Computed values

formula & space group & system & theory & result \\
\hline
NbW3Se6Te2 & P-6m2 & +1.6% uniaxial strain along [1-100] & rev-vdW-DF2 & volume 22 Å³ per atom \\
In$_2$Ti$_2$O$_7$ & #12 & - & SevenNet-l3i5 (machine-learned potential) & formation energy -2.4 eV per atom \\